Calculated properties

DFT-PBEsol gives BaFeNiP2 [F222, no. 22] a shear sound speed (polycrystalline) of 2.933 km/s and a θD from elastic constants of 373.3 K.
DFT-PBEsol gives IrNi4Ag [P3m1] a shear sound speed (polycrystalline) of 2.497 km/s and a θD from elastic constants of 361.6 K.
DFT-r2SCAN predicts that RbK3I4 [Cmmm, no. 65] has a shear sound speed (polycrystalline) of 1.406 km/s and a θD from elastic constants of 130.0 K.
DFT-r2SCAN gives MgCdHg2Te4 [Pmm2] a shear sound speed (polycrystalline) of 1.490 km/s and a θD from elastic constants of 152.4 K.
DFT-r2SCAN gives Ga3Al3P4As2 [P3m1, no. 156] a shear sound speed (polycrystalline) of 3.742 km/s and a θD from elastic constants of 446.8 K.
DFT-PBEsol gives Zr4WMn5 [P4/mmm] a shear sound speed (polycrystalline) of 2.651 km/s and a θD from elastic constants of 359.6 K.
MACE-MPA-0 (machine-learned potential) predicts that LiZrNiIn [P-43m] has a shear sound speed (polycrystalline) of 2.602 km/s and a θD from elastic constants of 336.7 K.
DFT-PBEsol predicts that CrPt2In [P4/mmm] has a shear sound speed (polycrystalline) of 2.308 km/s and a θD from elastic constants of 306.1 K.
DFT-PBEsol gives Cd3ZnS2Te2 [Pmm2, no. 25] a shear sound speed (polycrystalline) of 1.782 km/s and a θD from elastic constants of 197.3 K.
PET-OMAD-S (machine-learned potential) predicts that Ti3Ru2Cu [I4/mmm, no. 139] (I4/mmm order with 67% unlike pairs) has a shear sound speed (polycrystalline) of 2.701 km/s and a θD from elastic constants of 374.2 K.
DFT-r2SCAN predicts that Co3Mo2Al [P4/mmm] (on the lattice of Ti3Mo2Al) has a shear sound speed (polycrystalline) of 2.710 km/s and a θD from elastic constants of 352.2 K.
DFT-HSE06 gives Sc2TaFe [Imm2, no. 44] a shear sound speed (polycrystalline) of 3.293 km/s and a θD from elastic constants of 413.2 K.
DFT-PBEsol gives Mn2FeIr2CoAl2 [P-4m2, no. 115] a shear sound speed (polycrystalline) of 2.976 km/s and a θD from elastic constants of 428.7 K.
DFT-PBEsol predicts that Ni4Ag5 [I4/mmm, no. 139] has a shear sound speed (polycrystalline) of 2.216 km/s and a θD from elastic constants of 308.3 K.
HSE12 gives W2Co3Cu [R-3m, no. 166] a shear sound speed (polycrystalline) of 2.533 km/s and a θD from elastic constants of 362.6 K.
MACE-MPA-0 (machine-learned potential) gives TaRuCoGa [P-42m, no. 111] a shear sound speed (polycrystalline) of 2.762 km/s and a θD from elastic constants of 382.6 K.
DFT-PBEsol predicts that Zr4PtIn2Ga [I4mm, no. 107] has a shear sound speed (polycrystalline) of 2.397 km/s and a θD from elastic constants of 295.8 K.
MACE-MPA-0 (machine-learned potential) predicts that AgInTeSe [Pc, no. 7] (P1 order with 50% unlike pairs) has a shear sound speed (polycrystalline) of 1.452 km/s and a θD from elastic constants of 153.1 K.
DFT-PBEsol gives InScGe2O7 [C2, no. 5] a shear sound speed (polycrystalline) of 3.143 km/s and a θD from elastic constants of 450.4 K.
DFT-PBEsol predicts that CaSbO3 [C2/m] (on the lattice of SrSbO3) has a shear sound speed (polycrystalline) of 3.102 km/s and a θD from elastic constants of 425.8 K.
DFT-PBEsol predicts that Ta2Zn [Fmmm, no. 69] has a shear sound speed (polycrystalline) of 2.119 km/s and a θD from elastic constants of 278.1 K.
MACE-MPA-0 (machine-learned potential) predicts that La3Ag2NiGa2Sn [Cm, no. 8] has a shear sound speed (polycrystalline) of 1.902 km/s and a θD from elastic constants of 220.9 K.
DFT-HSE06 gives CrIrGa [P3m1, no. 156] a shear sound speed (polycrystalline) of 2.366 km/s and a θD from elastic constants of 326.3 K.
DFT-PBEsol gives CrB-type YGe [Cmcm] a shear sound speed (polycrystalline) of 3.114 km/s and a θD from elastic constants of 366.1 K.
SevenNet-l3i5 (machine-learned potential) predicts that TaV3B4 [P-1, no. 2] has a shear sound speed (polycrystalline) of 4.362 km/s and a θD from elastic constants of 675.6 K.
DFT-r2SCAN gives NbIr3Ga2 [P4/mmm, no. 123] (at 5 GPa) (remark: doubtful) a shear sound speed (polycrystalline) of 2.824 km/s and a θD from elastic constants of 388.2 K.
PET-OMat-S (machine-learned potential) predicts that Ba2Mg6Si2Ge [Ima2, no. 46] has a shear sound speed (polycrystalline) of 3.069 km/s and a θD from elastic constants of 339.5 K.
DFT-PBEsol predicts that TaIr3 [Pmmn] has a shear sound speed (polycrystalline) of 3.045 km/s and a θD from elastic constants of 411.4 K.
PET-OMAD-S (machine-learned potential) predicts that BeZnGe2N4 [Ama2, no. 40] has a shear sound speed (polycrystalline) of 4.488 km/s and a θD from elastic constants of 681.6 K.
DFT-PBEsol predicts that Ti2Ru [P-3m1, no. 164] has a shear sound speed (polycrystalline) of 2.905 km/s and a θD from elastic constants of 396.5 K.
DFT-PBEsol predicts that Ag2SiSe3 [Cmc21] has a shear sound speed (polycrystalline) of 1.627 km/s and a θD from elastic constants of 189.5 K.
PET-OMAD-S (machine-learned potential) gives Cd2SnSiAs4 [Aem2, no. 39] a shear sound speed (polycrystalline) of 2.126 km/s and a θD from elastic constants of 239.3 K.